[HSE] Na2CdBr4 (space group Cmmm), neutral Na vacancy, 28-atom cell (remark: doubtful: the run may have ended in a false, metastable or unconverged electronic or spin state): theoretical widest DOS gap near the Fermi level E_F = 4.189 eV